formula  space group  functional  remark  bulk modulus B0 [GPa]
Mo2NbC2N  Amm2, orthorhombic  HISS  -  394
Ag2MgSiS4  I-42m, tetragonal  HSE  -  61
BaSe2S  Cc, monoclinic  PET-MAD-S 1.6+D3(BJ) (machine-learned potential)  doubtful: it relaxed to a cell whose proportions differ from the given one's by over 8%  22
Nb4SiCN2  Pmm2, orthorhombic  GGA-PBEsol  -  251
In2B2NSb3  P3m1, trigonal  PET-OMAD-S (machine-learned potential)  -  63
ordered Ga0.75Al0.25P0.5Sb0.5  Cmm2, orthorhombic  rVV10+SOC  -  56
Al3NPAs  Imm2, orthorhombic  PET-OMat-S (machine-learned potential)  -  95
Cu2CaSiAs  I4mm, tetragonal  GGA-PBEsol  -  94
ordered Mg0.75Cd0.25S0.25Te0.75  R3m, rhombohedral  B3LYP  -  38
AuLaGe2  R-3m, rhombohedral  HSE12s  -  88
pseudobrookite TiSc2O5  -  PET-OMat-S (machine-learned potential)  -  159
CdCaAsCl  R-3m, rhombohedral  rVV10  -  41
ordered Sr0.8Ba0.2Te  I4/mmm, tetragonal  PET-OMat-S (machine-learned potential)  -  31
Au3Ti  Pm-3m, cubic  MACE-MPA-0 (machine-learned potential)  -  133
MoTiS3Se  P3m1, trigonal  GFN1-xTB (tight binding)  doubtful: it relaxed to a cell whose proportions differ from the given one's by over 8%  53
PdLa3Ba  Pm-3m, cubic  PET-OMat-S (machine-learned potential)  -  31
CdSr2C3N6  C2/m, monoclinic  GGA-PBEsol  -  72
SnCu6W  P4/mmm, tetragonal  GGA-PBEsol  -  162
SrAg6F8  R-3  GGA-PBEsol  -  60
InLiAs  P-3m1, trigonal  PET-MAD-S 1.6 (machine-learned potential)  -  44
Nb2WMoC4  Cm  PET-OMat-S (machine-learned potential)  -  311
ordered SrAgP0.5As0.5  P-6m2, hexagonal  PET-OMat-S (machine-learned potential)  -  53
HgIn4SeTe2  P2/m, monoclinic  GGA-PBEsol  -  45
In4PdNi  P4/mmm, tetragonal  GGA-PBEsol  -  92